DFT results

PbZr₂Ca₂GeO₁₀ (P1) was studied in PBEsol (remark: doubtful: the cell and its end members may not have kept one structure), where its excess enthalpy over a mechanical mixture of P1̄ CaZrGeO₅ and P1̄ CaZrPbO₅ equals 17.01 meV per atom.